DFT results

Crystal  System  Functional  Remark  Mean energy of adsorption per adsorbed species at 0.9 nm⁻² (more negative = stronger binding, zero = unbound) [eV]  Mean energy of adsorption per adsorbed species at 1.8 nm⁻² (more negative = stronger binding, zero = unbound) [eV]  Mean energy of adsorption per adsorbed species at 2.7 nm⁻² (more negative = stronger binding, zero = unbound) [eV]  Mean energy of adsorption per adsorbed species at 3.6 nm⁻² (more negative = stronger binding, zero = unbound) [eV]  Mean energy of adsorption per adsorbed species at 5.4 nm⁻² (more negative = stronger binding, zero = unbound) [eV]
AlCl adsorbed on Mo(321)  1.11 nm² of surface per periodic cell  RPBE//rev-vdW-DF2  not checked against measurements  -3.00  -2.99  -2.99  -2.97  -2.73